Relaxed structures from a DFT study of the aqueous equilibrium [BaCl(H2O)7]⁺ + H2O ⇌ [BaCl(OH)(H2O)7] + H⁺

They can include metastable forms and fragments. Learned potentials proposed many of the starting structures.

A dissolved species (1 Ba, 1 Cl, 14 H and 7 O atoms, charge +1, singlet), relaxed in B3LYP-D4 in a continuum of water:
23
pbc="F F F"
Ba -0.152 -0.028 0.06
Cl 0.099 1.021 3.074
O 1.163 -1.746 1.95
O -2.714 1.065 -0.091
O 0.128 1.023 -2.504
O 0.243 -2.217 -1.63
O 2.612 0.389 -0.188
O -2.089 -1.914 0.806
O 0.033 2.811 0.45
H 1.102 -1.068 2.654
H 2.106 -1.963 1.887
H -2.918 1.983 -0.328
H -3.547 0.583 -0.204
H 0.322 0.547 -3.326
H 0.213 1.962 -2.728
H 0.059 -3.135 -1.376
H 0.947 -2.277 -2.294
H 3.21 0.362 0.575
H 3.002 1.045 -0.787
H -2.917 -1.67 1.249
H -1.859 -2.783 1.17
H 0.809 3.318 0.165
H 0.148 2.693 1.416

A dissolved species (1 Ba, 1 Cl, 12 H and 6 O atoms, charge +1, singlet), relaxed in B3LYP-D4 in a continuum of water:
20
pbc="F F F"
Ba 0.129 -0.004 0.464
Cl 0.704 -0.568 3.399
O 2.686 -0.349 -0.58
O -0.451 -0.293 -2.251
O -1.666 2.093 0.823
O 0.441 -2.775 0.166
O -2.487 -0.962 0.522
O 1.434 2.453 0.303
H 2.389 2.598 0.222
H 3.367 0.327 -0.723
H -1.325 -0.412 -2.654
H -1.443 3.021 0.995
H -3.288 -0.468 0.755
H 0.18 -3.273 -0.624
H 1.07 3.308 0.583
H -2.767 -1.889 0.469
H 0.357 -3.406 0.898
H 0.165 -0.228 -2.996
H -2.615 2.022 1.008
H 3.12 -1.193 -0.779

A dissolved species with 12 outer waters (1 Ba, 1 Cl, 38 H and 19 O atoms, charge +1, singlet), relaxed in B3LYP-D4 in a continuum of water:
59
pbc="F F F"
Ba -0.051 0.513 0.253
Cl -0.534 1.643 3.174
O 1.419 -1.254 1.941
O -2.432 1.131 -1.252
O 0.576 0.745 -2.587
O 0.672 -2.024 -0.92
O 2.517 1.376 -0.605
O -2.099 -1.402 0.647
O -0.274 3.322 -0.302
H 1.729 -0.89 2.802
H 2.205 -1.618 1.472
H -2.182 1.748 -1.973
H -2.761 0.308 -1.675
H 0.2 -0.054 -3.016
H 0.049 1.499 -2.922
H 0.256 -2.727 -0.389
H 0.284 -2.085 -1.823
H 3.365 0.886 -0.434
H 2.298 1.222 -1.543
H -2.828 -1.088 1.24
H -1.682 -2.188 1.065
H 0.597 3.757 -0.144
H -0.914 3.697 0.351
O 4.738 -0.064 -0.039
H 4.288 -0.946 -0.022
H 5.377 -0.113 -0.766
O 2.358 4.037 0.05
H 2.556 3.109 -0.224
H 2.757 4.597 -0.633
O -2.94 -1.493 -1.931
H -3.778 -1.955 -2.079
H -2.706 -1.63 -0.976
O -1.107 2.972 -2.843
H -1.323 3.741 -3.39
H -0.793 3.318 -1.969
O -2.129 3.938 1.642
H -1.666 3.344 2.271
H -2.876 3.385 1.314
O -0.328 -3.322 1.476
H -0.362 -4.079 2.079
H 0.327 -2.689 1.857
O 3.22 -2.286 0.121
H 2.414 -2.269 -0.441
H 3.478 -3.233 0.216
O -4.059 -0.233 2.139
H -4.932 -0.647 2.055
H -4.134 0.626 1.657
O -0.602 -1.687 -3.319
H -1.518 -1.694 -2.949
H -0.615 -2.252 -4.106
O 3.964 -4.918 0.493
H 4.166 -5.396 -0.327
H 3.246 -5.429 0.9
O 1.988 0.099 4.269
H 1.777 -0.364 5.094
H 1.2 0.659 4.084
O -4.017 2.122 0.689
H -3.513 1.79 -0.1
H -4.865 2.445 0.347

A dissolved species (1 Ba, 1 Cl, 15 H and 8 O atoms, singlet), relaxed in B3LYP-D4 in a continuum of water:
25
pbc="F F F"
Ba 0.438 -0.246 0.472
Cl 2.529 -0.311 2.873
O 0.758 2.546 -0.105
O 0.681 -2.794 -0.614
O 0.123 0.434 -2.328
O -1.498 1.511 1.663
O -0.293 -1.785 2.753
O -2.262 -0.676 -0.46
O 3.186 -0.36 -0.232
O -1.661 1.861 -0.967
H 1.366 2.802 -0.815
H -0.151 2.523 -0.526
H 1.426 -3.084 -1.163
H -0.072 -3.328 -0.91
H -0.63 1.029 -2.04
H -0.278 -0.229 -2.909
H -1.762 1.783 0.736
H -2.291 1.116 2.055
H 0.568 -1.647 3.197
H -0.426 -2.746 2.748
H -2.384 -1.207 -1.261
H -2.246 0.277 -0.77
H 3.664 0.328 -0.72
H 3.492 -0.281 0.694
H -2.275 2.489 -1.373

A dissolved species with 12 outer waters (1 Ba, 1 Cl, 39 H and 20 O atoms, singlet), relaxed in B3LYP-D4 in a continuum of water:
61
pbc="F F F"
Ba -0.012 0.838 0.35
Cl 0.382 1.512 3.434
O 0.369 3.594 -0.305
O 1.004 -1.675 -0.686
O 0.81 1.304 -2.402
O -2.291 2.56 0.518
O -1.21 -1.472 1.627
O -2.131 0.073 -1.424
O 2.83 0.871 0.559
O -1.461 2.546 -2.071
H 1.212 3.956 -0.656
H -0.243 3.48 -1.074
H 1.713 -1.941 -0.06
H 0.299 -2.348 -0.607
H -0.059 1.81 -2.5
H 0.769 0.483 -2.933
H -2.234 2.688 -0.464
H -3.207 2.264 0.717
H -0.535 -1.677 2.313
H -1.19 -2.237 1.014
H -1.937 -0.63 -2.087
H -2.028 0.971 -1.86
H 3.201 1.211 -0.287
H 3.125 1.492 1.269
H -1.89 3.05 -2.775
O -1.237 -3.455 -0.433
H -0.913 -4.358 -0.294
H -2.231 -3.523 -0.421
O 1.008 -1.601 3.336
H 1.738 -1.677 2.677
H 0.925 -0.637 3.514
O -3.771 -0.838 0.524
H -3.254 -0.467 -0.239
H -3.076 -1.029 1.185
O 2.912 -1.732 1.309
H 3.776 -2.162 1.381
H 3.085 -0.79 1.055
O 3.269 2.522 2.696
H 2.393 2.263 3.065
H 3.917 2.189 3.335
O 3.36 1.954 -1.919
H 3.955 1.644 -2.617
H 2.436 1.741 -2.219
O -3.935 -3.433 -0.36
H -4.325 -3.455 -1.247
H -4.009 -2.49 -0.068
O 2.875 4.524 -1.123
H 2.854 5.127 -1.881
H 3.177 3.659 -1.491
O 1.541 -3.052 5.625
H 1.348 -2.543 4.802
H 1.244 -3.953 5.43
O 1.069 -1.29 -3.372
H 1.253 -1.515 -2.427
H 1.801 -1.652 -3.892
O -4.811 1.587 1.273
H -5.538 1.808 0.671
H -4.552 0.664 1.033
O -1.542 -2.138 -2.999
H -0.635 -1.908 -3.301
H -1.391 -2.706 -2.217
